Computed values

Compound  Space group  System  Theory  Result  experiment
SnZr3O8  I-42m  -  r2SCAN meta-GGA  enthalpy of formation -3.22 eV per atom  -
Th2BiLaO4  P4/mmm  -  HSE06 hybrid DFT  net spin moment 0.00 μB/atom  -
Ni2Ge3O8  C2/m  -  r2SCAN+U  lowest optical phonon frequency at Γ 164 cm-1  -
scandium monosilicide (ScSi)  I4_1/amd  (110) slab  r2SCAN meta-GGA  surface formation energy 1.26 J m⁻²  -
Al4Si3O12  Pnma  -  HSE06 hybrid DFT  calculated band-gap energy 6.21 eV  -
HgAg2SiTe4  Pmn2_1  temperature: 300  Boltzmann equation in PET-MAD, on a structure that the potential relaxed and DFT didn't  direction-averaged lattice thermal conductivity at 300 K from the phonon BTE with a machine-learning interatomic potential 0.67 W/(m·K); lattice thermal conductivity along the most conductive direction at 300 K from the Boltzmann transport equation with a machine-learned potential 0.76 W/(m·K); lattice thermal conductivity along the least conductive direction at 300 K (BTE, machine-learned potential) 0.56 W/(m·K); κph anisotropy ratio (max/min, 300 K, MLFF + BTE) 1.36; average lattice thermal conductivity without isotope scattering at 300 K from the Boltzmann transport equation with a machine-learned interatomic potential 0.68 W/(m·K); mean relative phonon linewidth at 300 K (BTE, machine-learning potential) 5.80 %  -
lanthanum aluminum oxide (LaAlO3)  I4/mcm  -  r2SCAN meta-GGA  ρ_calc 6.52 g/cc; energy above the lowest-energy combination of other phases -69 meV/atom; cohesive energy of the solid 6.83 eV per atom  LaAlO3 (rhombohedral perovskite, R-3c): density = 6.51 g/cm³
BiLa3O4  P4/mmm  -  r2SCAN meta-GGA  cell volume per atom 22.3 Å³ per atom  -
Pt2SiS6  Pnnm  -  r2SCAN+rVV10  calculated band-gap energy 0.00 eV  -
HgKCsGe  Ama2  -  HSE06 hybrid DFT  calculated band-gap energy 0.78 eV  -
Mo2Ti  P-3m1  spin-orbit: if heavy  linear response in r2SCAN  electron-phonon coupling constant λ 0.51  -
AlGaO3  I-4m2  -  a fit to the RPA's screening (on r2SCAN's bands)  screening wavenumber 1.47 Å⁻¹  -